Calculated properties

formula  space group  case  method  remark  result
epitaxial Ti strained to the in-plane lattice of Pd(110)  -  -  r2SCAN+rVV10  this method missed its lab check on wetting; the slab's magnetism may be an artefact  energy per atom to bury the first monolayer under the substrate's top layer -0.72 eV
amorphous In-Ga-Zn-O (In:Ga:Zn = 4:1:1)  -  In atom (neighbours O at 2.07, 2.09, 2.10, 2.19, 2.27 and 2.52 Å; nearest metal Zn at 3.03 Å; 4.99 Å from the defect) at an O vacancy (charge +1; the missing O was bonded to 1 In, 1 Ga and 2 Zn; nearest metals Ga at 1.7 Å, Zn at 2.3 Å, In at 2.4 Å, Zn at 2.5 Å and Zn at 3.3 Å)  LAK on r2SCAN geometries  not checked against measurements; a learned potential made the glass; it may ionize in a larger cell; the isotropic part lacks core polarization; this form is never the stable one in HSE06  isotropic ¹¹⁵In hyperfine coupling 130 MHz; principal ¹¹⁵In hyperfine value (smallest in size) 126 MHz; principal ¹¹⁵In hyperfine value (middle in size) 126 MHz; principal ¹¹⁵In hyperfine value (largest in size) 137 MHz
O atom adsorbed on an otherwise clean β-Si3N4(10-10) slab  -  coverage 0.76 per nm²  RPBE-D3//r2SCAN+rVV10  not checked against measurements; a bond of the surface opens  adsorption energy (negative if bound) -6.60 eV; adsorption energy (against half a free O2 molecule) -3.70 eV
amorphous In-Ga-Zn oxide (In:Ga:Zn = 1:1:4)  -  Zn atom (bonded to 4 O; 3.90 Å from the defect) at an O vacancy (charge 0; the missing O was bonded to 4 Zn; nearest metals Zn at 1.7 Å, Zn at 1.8 Å, Zn at 2.0 Å, Zn at 2.1 Å and Zn at 2.8 Å)  HSE06 on r2SCAN geometries  such values missed their lab check; a learned potential made the glass; the sign means little, as η is near 1  quadrupole coupling C_Q of ⁶⁷Zn 14.3 MHz
tetragonal Ru2Al3  I4/mmm  randomly distributed Al vacancies, 12.0 per 100 lattice sites, or 20% of the Al sites  r2SCAN on PBEsol geometries  the lattice partly rebuilt itself on relaxing; a cell changed shape, which a film might not allow; not fully relaxed  density of states at the Fermi level 0.49 states/(eV atom)
bilayer of α-In2Se3-type Ga2Se3 (fourfold side down) in AbBcA BaAcB stacking  -  sites lettered from the bottom, anions in capitals  rev-vdW-DF2  not checked against measurements; rough, as the gap is nearly or fully closed; sensitive to the choice of valence shells  interlayer spacing between the facing atomic planes 3.164 Å
a-SiO2 (4.1 OH/nm²)  -  reaction O-[C5H13O2Si]* + MoF6 → O-MoF5* + [C5H13O2Si]F at a full inhibitor layer of trimethoxy(propyl)silane (bound by Si(nPr)(OMe)3 + H* → SiC5H13O2* + CH4O; 2.8 per nm²), less one molecule per cell,, 1.45 nm² cell, gas at 10 Pa  transition-state theory on rev-vdW-DF2//r2SCAN+rVV10  not checked against measurements; from a constrained structure, not a true saddle; one patch of a glass that a learned potential made; the slab has a lower form; with estimated vibrations  log10 of the rate constant of the reaction from the adsorbed state in s⁻¹ (400 °C) -3.0
InGaZnO4  P2/m  Al on Ga's site next to interstitial F, Ga and Zn ordered in rows, charge +2, spin 3/2, about C1 symmetry, nucleus: Zn with 4 O at 1.94 to 2.00 Å, 4.23 Å from the atom with the most spin  PBEsol on HSE06 geometries  the isotropic part lacks core polarization  isotropic ⁶⁷Zn hyperfine coupling a -5.19 MHz; axial ⁶⁷Zn hyperfine coupling b (A∥ = a + 2b) 0.87 MHz
a-Al2O3 (7.2 OH/nm²)  -  C atom (bonded to H and 2 C; C-C 1.41 Å; one of 3 alike) of intact adsorbed MgCp2, coverage 0.90 per nm²  r2SCAN on r2SCAN+rVV10 geometries  one small patch, and a learned potential made the glass; the surface is metastable, as it has a lower form; partly dissociated, with a bond stretched by over 18%; a bond of the surface opens  Bader charge of C (ground state) 0.01 e; Bader charge of C (with the core hole, counting its charge) -1.24 e; adsorbate's gain of Bader electrons with the core hole (which overstates the charge transfer) 0.11; range of the initial-state C 1s shifts over the like atoms (highest less lowest) 0.14 eV
gaseous Ru(CO)4(thf)  -  name: tetracarbonyl(tetrahydrofuran)ruthenium  ωB97X-D3(BJ)  -  Hirshfeld charge on the Ru atom 0.17 e; least positive Hirshfeld charge on one carbonyl ligand -0.12 e; most positive Hirshfeld charge on one carbonyl ligand -0.06 e; Hirshfeld charge on the tetrahydrofuran ligand 0.21 e
amorphous oxide of In and Zn in the atomic ratio 2:1  -  In atom (bonded to 6 O at 2.08 to 2.27 Å), defect-free, quenched sample 1  r2SCAN with semicore states  such values missed their lab check, which had only other elements; a learned potential made the glass  quadrupole coupling C_Q of ¹¹⁵In 129 MHz
methylated silica glass (SiCOH) with three Si atoms per methyl group (simulation cell Si30C10O55H30)  -  reaction Si-O + HCl → Si-Cl + H-O of one molecule with one Si-O bond, lowest found in a search over such bonds  rev-vdW-DF2 on r2SCAN+rVV10 geometries  barely checked against measurements; the glass is a bond-switching model; probably about 0.2 eV too low, to judge by coupled cluster on molecules  transition-state energy (relative to the free gas and the empty glass) 0.78 eV